Computed values

Formula  Case  Functional  Remark  Shift of the vacuum level from the unmodified surface, relative to the potential deep in the slab [eV]
initially clean InP(110) after adsorption of 2.7 Br atoms per nm²  1.47 nm² surface cell  HSE06//r²SCAN+rVV10  a rebuilt layer, which a real surface needn't reach; r2SCAN+rVV10 missed its lab check on level shifts  0.94
pristine monoclinic WO₃(001) slab after adding 1.8 HF per nm² as adsorbate  1.08 nm² surface cell  RPBE//r²SCAN+rVV10  -  0.10
fluorinated anatase TiO2(101), with 5.2 terminal F and 5.2 bridging F per nm², after adsorbing 1.7 HF per nm²  1.16 nm² surface cell  RPBE//r²SCAN+rVV10  a rebuilt layer, which a real surface needn't reach  -0.80
hydroxylated (111) surface of MgO bearing 13.1 bridging OH groups per nm², following replacement of 6.6 of these groups per nm² with bromine  0.92 nm² surface cell  r²SCAN+rVV10  a rebuilt layer, which a real surface needn't reach  4.46
initially bare Si0.5Ge0.5(100), with buckled dimers (p(2×2)), after adsorbing 9.8 O per nm²  1.23 nm² cell  HSE06//r²SCAN+rVV10  a rebuilt layer, which a real surface needn't reach; one random arrangement of the alloy; r2SCAN+rVV10 missed its lab check on level shifts  -0.60
initially clean GaN(101̄0) after adsorption of 2.0 H atoms per nm²  0.99 nm² surface cell  RPBE//r²SCAN+rVV10  -  -0.03
4H-SiC(0001̄) terminated by one H per top-layer C atom, after adsorption of 1.0 HCl nm⁻²  0.98 nm² surface cell  rev-vdW-DF2//r²SCAN+rVV10  a rebuilt layer, which a real surface needn't reach; on the hexagonally stacked one of this polytype's two terraces; r2SCAN+rVV10 missed its lab check on level shifts  0.71
amorphous SiO₂ with free OH (rearranged, 5.5 HCl adsorbed per nm²)  1.45 nm² surface cell  rev-vdW-DF2//r²SCAN+rVV10  a rebuilt layer, which a real surface needn't reach; one patch of a glass that a learned potential made  0.73